First-principles data

Crystal & System & Method & Ge-O Wiberg bond order (bond to the leaving group) & Intrinsic atomic orbital charge on the central Ge [e] & Intrinsic atomic orbital charge on the leaving O [e] & Ge-O Wiberg bond order (forming bond) \\
\hline
the third transition state in the aqueous cleavage of the Ge-O bond of Ge(OH)F2-OSiH3 (a cluster model of SiGe's oxide) by OH⁻ & 3 further explicit waters, etchant at 1 mol/L, associative path; at this point: Ge-O forms & ωB97M-V/SMD//B3LYP-D4 & 0.65 & 1.77 & -1.00 & 0.10 \\